DFT results

r2SCAN+U gives CsCoF4 (space group P-1) an E_f of -2.51 eV atom⁻¹.

r2SCAN+U gives CuPd2O4 (space group Fd-3m) an Im ε_inter at ħω = 3 eV of 5.1 and an Im ε_inter at ħω = 5 eV of 8.0.

r2SCAN+rVV10 predicts that In2TeSe (space group P-6m2) has an in-plane electron effective mass m*ab of 0.15 m0 and an electron effective mass along c of 0.075 m0.

r2SCAN with spin–orbit coupling predicts that Tl2TeO3 (space group P21/c) has a r2SCAN Eg w/ SOC of 2.54 eV.

r2SCAN+U gives Mg2CrO2(BO3) (space group Pbam) a magnitude of the B quadrupole coupling constant of 2.67 MHz and a highest ν_NQR(B) of 1.34 MHz.

r2SCAN+U+rVV10 gives CoSeO4·5H2O (space group P-1) a number of electrons in occupied 2p states per O atom of 5.0 and a DOS-weighted average of E − E_VBM over occupied O 2p states of -3.95 eV.

r2SCAN+rVV10 predicts that Cs5PS4Cl2 (space group Amm2) has a DOS-weighted average of E − E_VBM over occupied Cl 3p states of -2.26 eV.

DFT (r2SCAN) predicts that Ag12AlSn3 (space group P4/mmm) has an ε′(633 nm) of -17 and an imaginary part of the relative permittivity at 633 nm of 6.5.

r2SCAN+rVV10 gives NaBaSeF (space group P4/nmm) a cell volume per atom of 23.8 Å3/atom.

r2SCAN+rVV10 shifted to the HSE06 gap predicts that C10H10Br4I2N2O2U (space group P-1) has a principal index of refraction at λ = 589 nm with vibration direction 39° from c of 1.71, a refractive index at 589 nm for light polarized at 49° to b of 1.90 and a refractive index for 589 nm light polarised at an angle of 37° to the a-axis of 2.11.

r2SCAN shifted to the HSE06 gap predicts that PbCrPa2O8 (space group Cmmm) has a na(589 nm) of 2.71, a refractive index along the b axis at 589 nm of 1.73 and a refractive index nc at 589 nm of 0.86.

hybrid DFT (HSE06) predicts that SrMn3(BO3)4 (space group C2) has a computed Eg (direct) of 1.30 eV.

r2SCAN+U predicts that CuZnAuO4 (space group Imma) has a ΔE_hull of 118 meV per atom, a mass density of 7.18 g/cm³ and a formation energy E_f calculated with spin–orbit coupling (SOC) of -0.720 eV atom⁻¹.

DFT (r2SCAN) predicts that Ca2Au3Zn4In (space group P-4m2) has an Im ε_inter at ħω = 3 eV of 4.8 and an Im ε_inter at ħω = 5 eV of 5.4.

DFT (r2SCAN) predicts that NiSi64 (space group R-3m) has an electron DOS mass mde of 1.4 m0, an effective conduction band density of states (300 K) of 4.1e+19 cm⁻³, an energy of the next conduction band above the lowest one of 0.05 eV, a hole eff. mass of 0.33 m0, a valence band DOS mass of 1.0 m0 and a 300 K effective density of valence-band states NV of 2.6e+19 cm⁻³.

r2SCAN+rVV10 shifted to the HSE06 gap gives KAuAsS3 (space group C2/m) a long-wavelength refractive index of 2.42, an optical dielectric constant of 5.87, a refractive index n (λ = 589 nm) of 2.67, a long-wavelength birefringence of 0.082, a Δn(589 nm) of 0.207 and a threshold energy for direct absorption of 1 per micrometer of 2.32 eV.

DFT (r2SCAN) predicts that SrScPt2Zn (space group I-4m2) has a Fermi-level DOS projected onto Sr 4d orbitals (per eV per Sr atom) of 0.35, a Fermi-level DOS projected onto Sc 3d orbitals (per eV per Sc atom) of 0.69, a Fermi-level DOS projected onto Pt 5d orbitals (per eV per Pt atom) of 0.12 and a Fermi-level DOS projected onto Zn 3d orbitals (per eV per Zn atom) of 0.009.

DFT (r2SCAN) gives LaMg2Ni2 (space group I4/mmm) a compression modulus of 67 GPa.

DFT (r2SCAN) gives BYNO (space group Fm-3m) a number of electrons in occupied 5p states per Ba atom of 5.9, a DOS-weighted average of E − E_VBM over occupied Ba 5p states of -10.82 eV, a number of electrons in occupied 4d states per Y atom of 1.3, a DOS-weighted average of E − E_VBM over occupied Y 4d states of -2.35 eV, a number of electrons in occupied 4d states per Nb atom of 2.6 and a DOS-weighted average of E − E_VBM over occupied Nb 4d states of -3.21 eV.

DFT (r2SCAN) predicts that ZrNi4Al8 (space group I4/mmm) has an E_f of -0.61 eV atom⁻¹.

DFT (r2SCAN) gives ZnMn3N2 (space group P63/mmc) a number of electrons in occupied 3d states per Zn atom of 10, a normalized first moment of the occupied Zn 3d projected density of states about EF of -7.49 eV, a number of electrons in occupied 3d states per Mn atom of 5.4, a normalized first moment of the occupied Mn 3d projected density of states about EF of -3.48 eV, a number of electrons in occupied 2p states per N atom of 4.4 and a normalized first moment of the occupied N 2p projected density of states about EF of -5.50 eV.

DFT (r2SCAN) gives hafnium digermanide (space group Fddd) a DOS at EF of 0.32 per eV per atom.

r2SCAN+rVV10 predicts that Sc2AsBrCl (space group P3m1) has a cell volume per atom of 23.1 Å3/atom.

DFT (r2SCAN) gives Ti2VPd (space group Ama2) a distance between nearest titanium atoms of 2.48 angstrom, a shortest Ti–V distance of 2.48 angstrom and a shortest Ti–Pd distance of 2.75 angstrom.